| Compound | Space group | System | Functional | Calculated band gap [eV] |
|---|---|---|---|---|
| trigonal Ca2Au2PSb | P3m1 | - | vdW-DF3-opt2 | 0.00 |
| TiAlV2C4 | C2/m | (010) surface, 7.4 Å film | HSEsol | 0.00 |
| orthorhombic magnesium ditelluride (MgTe2) | Pnnm | (010)-oriented surface, slab thickness = 10.6 Å | HISS+SOC | 1.62 |
| HfCo6Zn5 | - | (010) surface slab, slab thickness ca. 12 Å, Miller indices {110} referred to the underlying cubic lattice | HSE06 hybrid DFT | 0.00 |